Calculated properties

bare Al(111), F atom (in F5W; bonded to W, and to Al of the surface; one of 3 alike) of the adsorbed product of the step WF6 → WF5* + F*, coverage 0.91 per nm² by r2SCAN+rVV10 (remark: the product may have lower forms) => bond length F-W 2.06 Å, bond length F-Al (to the surface) 1.86 Å, height above the adsorbate-free surface's top heavy atom 2.2 Å